Simulation summary

| Compound | System | Functional | Remark | Initial-state O 1s core-level shift (CLS) from the mean O binding energy in the defect-free film [eV] | Initial-state ΔBE(O 1s) vs. the same atom without the defect [eV] |
|---|---|---|---|---|---|
| amorphous oxide of In and Ga in the atomic ratio 1:5 | O atom (bonded to 1 In and 2 Ga; 3.86 Å from the defect) at an O vacancy holding two H (charge +2; as one H on metal and a hydroxyl; the missing O was bonded to 1 In and 2 Ga; nearest metals Ga at 1.8 Å, Ga at 1.9 Å, In at 2.3 Å, Ga at 3.1 Å and Ga at 3.3 Å) | r²SCAN | not checked against measurements; a learned potential made the glass; without the cell's charged background, about 0.2 eV higher per unit of positive charge; with the core hole its sign may differ | 0.21 | 0.09 |
| Ga2O3 with an amorphous structure | O atom (bonded to 3 Ga; 3.84 Å from the defect) at interstitial H (charge -1; as H on metal; nearest metals Ga at 1.5 Å, Ga at 2.5 Å, Ga at 2.8 Å, Ga at 3.0 Å and Ga at 3.2 Å) | r²SCAN | not checked against measurements; a learned potential made the glass; usually not the lowest form at this charge; includes a lasting rearrangement of the glass; without the cell's charged background, about 0.2 eV higher per unit of positive charge; with the core hole its sign may differ | 0.37 | -0.35 |